r2SCAN+rVV10 predicts that the PtTeS/WSeTe vdW heterojunction (remark: unreliable, as it has next to no gap) has an interface binding energy of 17.7 meV Å⁻², a vdW gap width of 3.53 Å and an interface dipole Δ of 0.633 eV.
r2SCAN+rVV10 predicts that the ZrSe2/GeS vdW heterojunction has an interface binding energy of 16.7 meV Å⁻², a vdW gap width of 3.23 Å and an interface dipole Δ of 0.127 eV.
r2SCAN+rVV10 gives the ZrS3/ZrS2 vdW heterojunction an interface binding energy of 14.8 meV Å⁻², a vdW gap width of 3.37 Å and an interface dipole Δ of -0.0975 eV.
r2SCAN+rVV10 gives the ZrSeS/SnSe vdW heterojunction (remark: unreliable, as it has next to no gap) an interface binding energy of 18.5 meV Å⁻², a vdW gap width of 3.21 Å and an interface dipole Δ of 0.458 eV.
r2SCAN+rVV10 predicts that the phosphorene/Bi2Te2Se vdW heterojunction has an interface binding energy of 16.9 meV Å⁻², a vdW gap width of 3.53 Å and an interface dipole Δ of 0.0542 eV.
r2SCAN+rVV10 predicts that the MgI2/ZrSSe vdW heterojunction has an interface binding energy of 11.0 meV Å⁻², a vdW gap width of 3.69 Å and an interface dipole Δ of -0.122 eV.
r2SCAN+rVV10 predicts that LaOCl on BiOI has an interface binding energy of 10.5 meV Å⁻², a vdW gap width of 3.53 Å and an interface dipole Δ of -0.00569 eV.
r2SCAN+rVV10 gives the GeS/GaS vdW heterojunction an interface binding energy of 15.4 meV Å⁻², a vdW gap width of 3.32 Å and an interface dipole Δ of 0.0791 eV.
r2SCAN+rVV10 predicts that the Mo0.25W0.75S2/WS2 vdW heterojunction has an interface binding energy of 18.0 meV Å⁻², a vdW gap width of 3.41 Å and an interface dipole Δ of 0.0135 eV.
r2SCAN+rVV10 predicts that the MoTe2/WSSe vdW heterojunction has an interface binding energy of 17.4 meV Å⁻², a vdW gap width of 3.74 Å and an interface dipole Δ of 0.0158 eV.
r2SCAN+rVV10 predicts that Sb2Te3 on SnS2 (remark: unreliable, as it has next to no gap) has an interface binding energy of 13.6 meV Å⁻², a vdW gap width of 3.47 Å and an interface dipole Δ of -0.186 eV.
r2SCAN+rVV10 predicts that the PtTe2/Mo0.5W0.5Se2 vdW heterojunction has an interface binding energy of 15.8 meV Å⁻², a vdW gap width of 3.65 Å and an interface dipole Δ of 0.0165 eV.